First-principles data

compound & space group & theory & result \\
\hline
CuAgZn & P4/nmm & DFT (r2SCAN) & EFG Vzz (Cu) 0.90 ×10²¹ V/m²; η of the EFG at Cu 0.00; modulus of the copper nuclear quadrupole coupling e²Qq/h 4.76 MHz; maximum copper nuclear quadrupole resonance (NQR) frequency 2.38 MHz; EFG Vzz (Zn) -0.22 ×10²¹ V/m²; η of the EFG at Zn 0.00 \\
Ti9SnO20 & C2/m & DFT (r2SCAN) & single-crystal elastic constant C46 32.9 GPa \\
Cu2Ag3Au8 & P2/m & DFT (r2SCAN) & mean Bader basin volume V_Bader of Cu 10.9 Å³; mean Bader basin volume V_Bader of Ag 15.7 Å³; mean Bader basin volume V_Bader of Au 19.0 Å³ \\
AlPO4·2H2O & P21/c & DFT (r2SCAN) & EFG Vzz (Al) 0.25 ×10²¹ V/m²; η of the EFG at Al 0.84; modulus of the aluminum nuclear quadrupole coupling e²Qq/h 0.902 MHz; maximum aluminum nuclear quadrupole resonance (NQR) frequency 0.245 MHz; EFG Vzz (P) 0.50 ×10²¹ V/m²; η of the EFG at P 0.51 \\
Y2RhAgC & P4/mmm & DFT (r2SCAN) & PDOS(EF) of yttrium 4d orbitals per eV per atom of Y 0.36; PDOS(EF) of rhodium 4d orbitals per eV per atom of Rh 0.23; PDOS(EF) of silver 4d orbitals per eV per atom of Ag 0.025; PDOS(EF) of carbon 2p orbitals per eV per atom of C 0.088 \\
LaCo6Ge6 & P6/mmm & DFT (r2SCAN) & D_calc 8.48 g/cm^3 \\
Na4HgTl3 & P-4m2 & DFT (r2SCAN) & Im ε_inter at ħω = 3 eV 10; Im ε_inter at ħω = 5 eV 2.3 \\
Ca3Pt2 & P-3m1 & DFT (r2SCAN) & wavelength of the dip in reflectivity 480 nm; reflectance at the dip 34 % \\